Computed values

Within PBE, the (11-20) surface of CaV2As2 (P-3m1) (3.9 Å film) (remark: doubtful: the gap is so narrow that the bands may be crossed or inverted) is found to have a calculated direct band gap of 0.050 eV.